SevenNet-l3i5 (machine-learned potential) run on Rb3CrSe4 (I-43m) finished: C11 = 26.10 GPa, C12 = 11.19 GPa, C44 = -1.84 GPa
DFT (r2SCAN) run on NpSb (Fm-3m) (remark: doubtful) finished: C11 = 156.2 GPa, C12 = 54.71 GPa, C44 = -1.20 GPa
SevenNet-l3i5 (machine-learned potential) run on Ru2HfGe2 (I4/mmm) finished: C11 = 197.7 GPa, C12 = 143.0 GPa, C13 = 136.1 GPa, C33 = 268.2 GPa, C44 = -17.03 GPa
DFT (LDA) run on LaN2 (Fm-3m) (remark: doubtful: the cell is unstable against strain in DFT) finished: C11 = 26.36 GPa, C12 = 160.0 GPa, C44 = 23.94 GPa
PET-OMat-S (machine-learned potential) run on Na2LiAsSe4 (I-4) finished: C11 = 39.43 GPa, C12 = 14.63 GPa, C13 = 17.88 GPa, C33 = 20.93 GPa, C44 = 10.39 GPa
DFT (r2SCAN) run on KScSe2 (P3m1) (remark: doubtful: the cell is unstable against strain in DFT) finished: C11 = 69.58 GPa, C12 = 23.60 GPa, C13 = 20.26 GPa, C33 = 91.59 GPa, C44 = -25.02 GPa
PET-OMat-S (machine-learned potential) run on MnSn2 (I4/mmm) (remark: not the ground state) finished: C11 = 91.40 GPa, C12 = 58.35 GPa, C13 = 64.63 GPa, C33 = 76.88 GPa, C44 = -78.37 GPa
CHGNet 0.3.0 (machine-learned potential) run on L21 NbNi2Sn finished: C11 = 125.3 GPa, C12 = 137.8 GPa, C44 = 17.76 GPa
vdW-DF2 run on La (Im-3m) (remark: doubtful: the cell is unstable against strain in DFT) finished: C11 = 7.59 GPa, C12 = 41.58 GPa, C44 = 13.68 GPa [observed: C44 10 GPa (bcc, bcc phase, stabilised by temperature)]
DFT (LDA) run on Li5PO (P4/mmm) (remark: doubtful: the cell is unstable against strain in DFT) finished: C11 = 135.1 GPa, C12 = 19.49 GPa, C13 = 29.84 GPa, C33 = 106.4 GPa, C44 = -9.93 GPa
PET-OMat-S (machine-learned potential) run on Au4Zn5 (I4/mmm) finished: C11 = 100.8 GPa, C12 = 126.8 GPa, C13 = 93.73 GPa, C33 = 115.7 GPa, C44 = 26.82 GPa
SevenNet-l3i5 (machine-learned potential) run on Re5FeCo4 (P4/mmm) finished: C11 = 185.6 GPa, C12 = 252.5 GPa, C13 = 235.3 GPa, C33 = 577.1 GPa, C44 = 134.8 GPa
rigid-ion Morse (force field) run on LiScO2 (R-3m) finished: C11 = 220.6 GPa, C12 = 64.77 GPa, C13 = 59.25 GPa, C33 = 384.4 GPa, C44 = -9.17 GPa
SevenNet-0 (machine-learned potential) run on W4Ru3Co (I4/mmm) finished: C11 = 282.2 GPa, C12 = 282.3 GPa, C13 = 285.1 GPa, C33 = 377.6 GPa, C44 = 50.28 GPa
PET-OMat-S (machine-learned potential) run on Pt2Co3In3 (P-62m) finished: C11 = 120.2 GPa, C12 = 163.4 GPa, C13 = 89.60 GPa, C33 = 148.5 GPa, C44 = 36.08 GPa
DFT-PBEsol run on Cs3TaSeTe3 (R3m) finished: C11 = 14.18 GPa, C12 = 9.05 GPa, C13 = 8.67 GPa, C33 = 21.62 GPa, C44 = 4.90 GPa
PET-OMat-S (machine-learned potential) run on VNb7 (P4/mmm) finished: C11 = 172.5 GPa, C12 = 186.4 GPa, C13 = 144.9 GPa, C33 = 216.1 GPa, C44 = -7.27 GPa
DFT (r2SCAN) run on CuAl (Pm-3m), lattice parameters set to NiAl values (remark: doubtful) finished: C11 = 203.8 GPa, ν_VRH = 0.419
SevenNet-0 (machine-learned potential) run on ordered Ba0.5Sr0.5RuO3 (P3m1) finished: C11 = 87.53 GPa, C12 = 34.13 GPa, C13 = 20.28 GPa, C33 = 141.0 GPa, C44 = -8.01 GPa
DFT-PBEsol run on Cd5BeSSe5 (P3m1) (remark: doubtful: the cell is unstable against strain in DFT) finished: C11 = 36.35 GPa, C12 = 75.82 GPa, C13 = 42.41 GPa, C33 = 105.6 GPa, C44 = 12.79 GPa
PET-OMat-S (machine-learned potential) run on Ti6SnBi2 (P-62m), lattice parameters set to Zr6SnBi2 values finished: C11 = 2.74 GPa, C12 = 74.81 GPa, C13 = 27.47 GPa, C33 = 37.37 GPa, C44 = 16.40 GPa
MACE-MPA-0 (machine-learned potential) run on Al3Cu4 (I4/mmm) finished: C11 = 89.35 GPa, C12 = 113.3 GPa, C13 = 100.5 GPa, C33 = 195.0 GPa, C44 = 79.25 GPa
PET-OMAD-S (machine-learned potential) run on Zr8W (I4/mmm) finished: C11 = 43.46 GPa, C12 = 128.5 GPa, C13 = 78.69 GPa, C33 = 114.0 GPa, C44 = 22.26 GPa
MACE-MPA-0 (machine-learned potential) run on ScN (P4_2/mnm) (remark: doubtful: the cell is unstable against strain in DFT) finished: C11 = 72.41 GPa, C12 = 125.5 GPa, C13 = 120.9 GPa, C33 = 201.5 GPa, C44 = 58.19 GPa